Within B3LYP, CaCuP2O7 in P2_1/c is found to have a computed band gap of 4.08 eV. wurtzite BeO was studied in DFT-LDA, where its computed band gap equals 7.94 eV. Experimentally, it has a band gap of 10.5 eV (wurtzite, approximate value).